Within DFT (r2SCAN), ScHfMnBe (space group F-43m) is found to have a magnetic moment of 0.59 μB/atom. Within DFT (r2SCAN), BaYCuO3 (space group P21/m) is found to have a density of 5.30 g/cm³, an energy above competing phases of 57 meV/atom and a cohesive energy of 5.75 eV/atom. LiBiHg4S3 (space group P-43m) was studied in r²SCAN+rVV10, where its volume equals 26.9 Å³/atom. Within DFT (r2SCAN), NaRuO3 (space group Pnma) is found to have a volume of 10.6 Å³/atom. BiFeO4 (space group I41md) was studied in DFT (r2SCAN), where its density equals 7.52 g/cm³, its energy above competing phases equals 78 meV/atom and its cohesive energy equals 4.23 eV/atom. FeVF7 (space group Imma) was studied in r²SCAN+U, where its largest atomic moment equals 4.09 μB, its magnetisation equals 0.00 T and its lead of parallel spins over the best other order equals -31.4 meV per magnetic atom. Within DFT (r2SCAN), MgScTiS4 (space group Pm) (remark: the magnetic order is undecided) is found to have a magnetic moment of 0.14 μB/atom. CeScCdH7 (space group C2/m) was studied in r²SCAN+rVV10, where its density equals 5.10 g/cm³, its energy above competing phases equals 93 meV/atom, its cohesive energy equals 3.04 eV/atom and its states at Fermi level equals 0.05 per eV per atom.